Computed values

Formula  Symmetry  System  Method  Mean in-plane tensile surface stress [N/m]
MnPt4Zn3  I4/mmm  (001) surface, ending in half a plane of Zn over 2 Pt  r2SCAN  0.8
La2Sb(001) surface  I4/mmm, No. 139  terminated by La over Sb  r2SCAN+rVV10  0.4